Simulation summary

germanium monoselenide, ultrathin sheet, both in-plane lattice constants changed by +1%; DFT-PBE; electron affinity χ: 3.47 eV